| Compound | Case | Method | Remark | Transition level above valence band of Si (0/-2) [eV] |
|---|---|---|---|---|
| a Si vacancy near the interface of SiO2 on Si(111) | 1.9 Å into the Si from interface 1, at a site bonded to 4 Si | HISS | one site in one model; a nearby site is lower; a lower state of another sort isn't counted; the carrier is trapped on other atoms nearby; the same calculation in HSE06 missed its lab check | 1.30 |